Computed values

Crystal & Symmetry & Method & Result \\
\hline
monoclinic Si$_2$OCl$_6$ & No. 14 & HSE06 hybrid DFT & calculated direct band gap 7.19 eV \\
orthorhombic La$_2$GdHfO$_5$N & No. 36 & HSE06 hybrid DFT & calculated direct band gap 3.56 eV; calculated band gap including spin-orbit coupling 3.56 eV \\